Calculated properties

InMg3NaTe5 [No. 198] / PBEsol / ρ: 4.32 g/cm3 / E_hull (compound itself excluded from the hull): 44 meV per atom
BeZnCdSe3 [No. 20] / r2SCAN+rVV10 / ρ: 5.29 g/cm3 / E_hull (compound itself excluded from the hull): 22 meV per atom / cohesive energy E_c: 3.30 eV atom⁻¹
WTeO6 [No. 148] / r2SCAN / ρ: 6.98 g/cm3 / E_hull (compound itself excluded from the hull): 19 meV per atom / cohesive energy E_c: 5.00 eV atom⁻¹
ScZr3C2NHF [No. 160] / r2SCAN / ρ: 5.75 g/cm3 / E_hull (compound itself excluded from the hull): 85 meV per atom / cohesive energy E_c: 6.55 eV atom⁻¹ / DOS at E_F: 0.23 per eV per atom
MnCoNiGe [P4/nmm] / r2SCAN / ρ: 8.60 g/cm3 / E_hull (compound itself excluded from the hull): 1 meV per atom / cohesive energy E_c: 4.43 eV atom⁻¹ / DOS at E_F: 0.33 per eV per atom
Ta2BaKSi6O18 [No. 149] / r2SCAN / ρ: 4.21 g/cm3 / cohesive energy E_c: 6.53 eV atom⁻¹
CdSe [No. 205] / r2SCAN+rVV10 / ρ: 6.18 g/cm3 / E_hull (compound itself excluded from the hull): 60 meV per atom / cohesive energy E_c: 2.68 eV atom⁻¹ [measured: CdSe (P63mc): density 5.74 g/cm³ (300 K), cohesive energy 108.8 kcal/mol (atomization energy per formula unit)]
CaK2Si4O10 [No. 2] / r2SCAN+rVV10 / ρ: 2.56 g/cm3 / E_hull (compound itself excluded from the hull): 2 meV per atom / cohesive energy E_c: 6.04 eV atom⁻¹
Nb4Ni14TlTe2 [I4/mmm] / r2SCAN / ρ: 8.93 g/cm3 / cohesive energy E_c: 4.88 eV atom⁻¹ / DOS at E_F: 0.526 per eV per atom
Cu5Sb4Te5 [Imm2] / r2SCAN / ρ: 6.10 g/cm3 / E_hull (compound itself excluded from the hull): 45 meV per atom / cohesive energy E_c: 2.97 eV atom⁻¹ / DOS at E_F: 0.25 per eV per atom
TiBe2Sr4BaN6 [No. 129] / PBEsol / ρ: 4.56 g/cm3 / E_hull (compound itself excluded from the hull): 41 meV per atom
Hf3Zr7TlC9Sb [P3m1] / r2SCAN / ρ: 8.67 g/cm3 / E_hull (compound itself excluded from the hull): 20 meV per atom / cohesive energy E_c: 7.23 eV atom⁻¹ / DOS at E_F: 0.21 per eV per atom